NbCoPd (#44) by PBEsol (remark: doubtful: the cell and its end members may not have kept one structure) => mixing energy relative to NbPd2 and NbCo2 in the Immm structure 57.16 meV per atom